First-principles data

1. baddeleyite-type (P21/c) Hf0.75Zr0.25O2 with 1.56% of O sites left empty and no charge compensation of the vacancies, stress-free, one quasi-random Hf24Zr8O63 cell: HSE (remark: not checked against measurements) theoretical electronic band gap (counting any defect levels) 2.4 eV
2. polar orthorhombic (Pca21) Hf0.5Zr0.5O2 with Y on 6.25% of the cation sites and compensating vacancies on 1.56% of the O sites, (001) film at -2% biaxial strain, one quasi-random Hf15Zr15Y2O63 cell: r²SCAN (remark: not checked against measurements) theoretical electronic band gap (counting any defect levels) 3.9 eV
3. wurtzite MgO with 8 Be for Mg in 16 formula units, lowest arrangement found, stress-free, space group Pca21: HSE06 on r2SCAN+rVV10 geometries (remark: not checked against measurements; the wurtzite cell's phonons weren't tested) theoretical electronic band gap 6.3 eV
4. Pca2₁ ZrO2 with 6.25% Al on cation sites, compensated by vacancies on 1.56% of O sites, clamped to the polar phase's (001) plane at 0% biaxial strain, in its own lowest orientation, one quasi-random Zr30Al2O63 cell: r²SCAN (remark: not checked against measurements) theoretical electronic band gap (counting any defect levels) 4.1 eV
5. wurtzite Al0.75Sc0.25N containing 8.33 at.% lutetium relative to total cations, stress-free, one quasi-random Al32Sc12Lu4N48 cell: HSE06 on r2SCAN+rVV10 geometries (remark: this method missed its lab check) theoretical electronic band gap (counting any defect levels) 4.7 eV
6. wurtzite AlN containing 33.3 at.% gadolinium relative to total cations, stress-free, one quasi-random Al32Gd16N48 cell, lowest unconstrained path found for polarization reversal in 48 formula units: HSE06 on r2SCAN+rVV10 geometries (remark: 4f levels left out) theoretical electronic band gap (at the transition state) 3.6 eV
7. zincblende ZnO with 41.7% Mg cation substitution, stress-free, one quasi-random Zn28Mg20O48 cell: GGA-PBEsol (remark: the same calculation in HSE06 missed its lab check) theoretical electronic band gap (counting any defect levels) 1.6 eV
8. 180° polarization domain wall on the (010) plane of orthorhombic ZrO2 (space group No. 29, Pca2_1), with the tetragonal pattern kept and the polar layers shifted by half a cell: r2SCAN+rVV10 (remark: not checked against measurements) theoretical electronic band gap (of a single domain, on the supercell's k-mesh) 4.4 eV, theoretical electronic band gap (with the walls, on the supercell's k-mesh) 4.4 eV, VBM energy measured from the VBM of a single domain 0.04 eV, conduction band offset relative to a single domain 0.02 eV
9. SrTiO3 (perovskite, 8 f.u.) with Ga-for-Ti substitution (×1) and interstitial H (×1), lowest arrangement found, stress-free, space group P1: GGA-PBEsol (remark: not checked against measurements) theoretical electronic band gap 1.9 eV
10. Pca2₁ Hf0.5Zr0.5O2 with 6.25% Y on cation sites, compensated by vacancies on 1.56% of O sites, stress-free, one quasi-random Hf15Zr15Y2O63 cell: HSE06 on r2SCAN+rVV10 geometries (remark: not checked against measurements) theoretical electronic band gap (counting any defect levels) 4.9 eV
11. Hf0.5Zr0.5O2 with the monoclinic P21/c structure, Al acceptors on 12.5% of the cation sublattice, O-site vacancies (3.12%) providing charge compensation, stress-free, one quasi-random Hf14Zr14Al4O62 cell: LDA (remark: not checked against measurements) theoretical electronic band gap (counting any defect levels) 3.7 eV
12. monoclinic (P21/c) Hf0.5Zr0.5O2 with Ca on 6.25% of the cation sites and Nb on 12.5% of the cation sites, stress-free, one quasi-random Hf13Zr13Nb4Ca2O64 cell: HSE06 on r2SCAN+rVV10 geometries (remark: not checked against measurements) theoretical electronic band gap (counting any defect levels) 4.6 eV